First-principles data

SrPt3O6 (space group C2/m, No. 12)
functional: DFT (r2SCAN)
density: 8.25 g/cm³
energy above competing phases: 216 meV/atom
cohesive energy: 4.57 eV/atom

cinnabar-type mercuric telluride
functional: HSE06+D3
formation energy: -0.18 eV/atom
lab value: HgTe (F-43m): formation enthalpy = -33.9 kJ/mol (298 K)

MoAs2S (space group P-1, No. 2), (101) surface plane
functional: DFT (r2SCAN)
work function: 4.76 eV

ZrRuTe4 (space group P21/m)
functional: DFT (r2SCAN)
volume: 28.3 Å³/atom